Compound; System; Functional; Remark; Atoms-in-molecules (AIM) charge on Ir in the ground state [e]; Q_Bader of Ir (final state, incl. core-hole charge) [e]
Ir(111)-(2×2)-O (θ = 1/4, fcc sites); "surface Ir atom (bonded to 9 Ir, and to C of the adsorbate; 1.2 Å below the adsorbate-free surface's top heavy atom) beside intact adsorbed aniline, at a coverage of 0.98/nm²"; r2SCAN on r2SCAN+rVV10 geometries; a bond of the surface opens; 0.05; -0.12